Q: What does HSEsol give for CdK2SiSe4 in I-42m, No. 121?
A: The calculated smallest direct gap is 2.415 eV and the hole mass (harmonic mean over directions) is 1.144 m_e.